* Sn substituting for Cu at the (112)[1-10] symmetric tilt grain boundary in θ-CuAl2, 1.21 solute atoms per nm²: RPBE (remark: not checked against measurements; may include another fault beside the boundary; a lower structure may exist) E_seg at the most stable site vs. the same site type in bulk CuAl2 (negative if bound) -0.35 eV